We ran LC-ωPBE-D3(BJ)/SMD//B3LYP-D4 on the aqueous cleavage of the Si-N bond of Si(NH2)2(OH)-NH2 (a cluster model of silicon nitride) by water (3 further explicit waters, in pure water, associative path) (remark: this method missed its lab check) and found that its reactant-complex free energy at 25 °C, referenced to the free reactants is 8.7 kJ/mol, its ΔG‡(TS1) relative to separated reactants (Si–O formation + 2 H transfers, 25 °C) is 52.0 kJ/mol, its Gibbs free energy of the intermediate (adduct) relative to the separated reactants at 25 °C is -10.3 kJ/mol, its ΔG(isolated reactants → transition state 2) for cleavage of the Si–N bond at 25 °C is 0.5 kJ/mol and its Gibbs free energy of the product complex relative to the separated reactants at 25 °C is -66.3 kJ/mol. We ran r²SCAN on r²SCAN+rVV10 geometries on a surface O atom (bonded to Zn and Ga, and to Mo of the adsorbate; 0.6 Å below the adsorbate-free surface's top heavy atom) beside reacted MoO2Cl2 (split into ClMoO2 (on O) and Cl (on Ga)) on a-InGaZnO4 functionalized with OH at 6.9 groups/nm² (coverage 0.86 × 10¹⁴ cm⁻²) (remark: one small patch, and a learned potential made the glass; the surface is metastable, as it has a lower form; other products may be lower) and found that its Bader atomic charge q(O) in the electronic ground state is -1.14 e and its Bader charge on O in the core-hole state, including the charge of the hole is -0.74 e. When H_i migration in diamond (carbon) (path: the lowest for long-range travel, charge +1) is calculated with DFT-PBEsol (remark: the same calculation in r2SCAN missed its lab check), the volume of migration, defined as +∂Em/∂p is -0.7 Å³, the slope of migration energy vs. tensile biaxial strain in the (001) plane is 35 meV/%, the min. dE_m/dε over orientations (uniaxial stress ∥ [110], tensile ε > 0) is -4 meV/% and the largest (most positive) strain coefficient of the migration energy among orientations, under uniaxial tension along [110] is 37 meV/%. When gaseous HfF4(CO) (name: carbonyltetrafluorohafnium) is calculated with binary-encounter-Bethe (BEB) theory on Hartree-Fock orbitals with an ωB97M-V threshold (remark: not checked against measurements; its ionization threshold is unsure; Hartree-Fock's electronic state may differ from DFT's), the total electron impact ionisation cross-section at 200 eV is 8.49 Å², the total electron impact ionisation cross-section at 500 eV is 5.67 Å² and the total electron impact ionisation cross-section at 1000 eV is 3.63 Å². When the reaction Si-H* + HfCl4 → Si-HfCl3* + HCl on Si(100)-(2×1), with one H on each dimer atom (1.18 nm² cell) is calculated with optB88-vdW//r²SCAN+rVV10 (remark: r2SCAN+rVV10 missed its lab check on barriers), the ETS − EIS, with the adsorbed state as initial state (IS) is 1.72 eV and the apparent activation energy relative to the separated reactants is 1.15 eV. We ran HSE06 ΔSCF on r²SCAN geometries on Si-site Ga next to Si-site Sb in zinc-blende Si0.5Ge0.5 (an ordered alloy, charge 0, atom: Ge with 2 Si at 2.38 Å, 1 Ga at 2.41 Å and 1 Sb at 2.61 Å, 2.4 Å from the defect) (remark: such values missed their lab check; one k-point can split like atoms by about 0.3 eV) and found that its Ge 2p core-level shift relative to the perfect crystal is -0.08 eV. When a free-standing α-Ga2O3(0001) thin film (corundum, R-3c, 6 cation layers) (1 adsorbed H2O per face per 22 Å² surface unit cell, indices based on a 5.0 × 5.0 × 13.4 Å unit cell) is calculated with PBEsol on r²SCAN+rVV10 geometries (remark: not checked against measurements; sensitive to the arrangement of H), the magnitude of the vacuum-level offset between the two faces is 0.01 eV. When Ru(10-15) (stepped surface) with Zn on one top-plane Ru site is calculated with rev-vdW-DF2 (remark: this method missed its lab check on pure metals), the E_f(Zn_Ru) with respect to solid Zn and Ru is -1.20 eV and the energy of the impurity at this site relative to the same kind of site 3.9 Å deep (negative means more stable here) is -1.63 eV. When an O atom (bonded to 2 Ga and 1 Zn; 2.57 Å from the defect) at an O vacancy holding one H (charge -1; as H on metal; the missing O was bonded to 2 Ga and 2 Zn; nearest metals Ga at 1.3 Å, Zn at 1.8 Å, Zn at 2.1 Å, Zn at 3.2 Å and Zn at 3.4 Å) in amorphous Ga-Zn oxide (Ga:Zn = 1:1) is calculated with LAK on r²SCAN geometries (remark: such values missed their lab check; a learned potential made the glass; metals trap two of the electrons, and in HSE06 such forms are almost never as stable as charge +1), the NQCC C_Q for ¹⁷O is 4.13 MHz. When gaseous CdBr⁻ (singlet, anion of: cadmium monobromide) is calculated with ωB97X-D3(BJ), the zero-point vibrational energy is 0.008 eV and the harmonic vibrational wavenumber is 128 1/cm. When a C atom (in C2F3O2; bonded to 3 F and C) of reacted CF3COOH (split into C2F3O2 (on Al) and H (on O)) on bare (0001) surface of α-Al2O3 (coverage 0.73 × 10¹⁴ cm⁻²) is calculated with HSE06 ΔSCF on r²SCAN+rVV10 geometries (remark: its lab check passed, but had no case like this; other products may be lower; less sure, as electrons probably drifted into a level that the hole pulls down), the binding energy Eb of the carbon 1s level with respect to the vacuum level of the surface without adsorbates (calibrated to one measured line) is 298.37 eV. We ran harmonic transition-state theory on rev-vdW-DF2 on the surface reaction AlH(CH3)2* + TaCl5* ⟶ AlH(CH3)2Cl* + TaCl4* on the Al-terminated Al3Ta(110) slab (remark: this method missed its lab check on barriers) and found that its log10 of the forward rate constant in s⁻¹ at 200 °C, per site at unit coverages is 7.2, its log10 of the forward rate constant in s⁻¹ at 300 °C, per site at unit coverages is 8.1 and its log10 of the forward rate constant in s⁻¹ at 400 °C, per site at unit coverages is 8.7.